- Y-Zr-Co compound Y3ZrCo8 (R3m): r²SCAN + spin-orbit coupling orbital moments (spins along c, Zr) -0.024 μB, orbital moments (spins along a, Zr) -0.025 μB
- strontium yttrium ruthenium oxide (Sr2YRuO6) (Fm-3m): r²SCAN + spin-orbit coupling orbital moments (spins along c, Ru) -0.016 μB, orbital moments (spins along a, Ru) -0.015 μB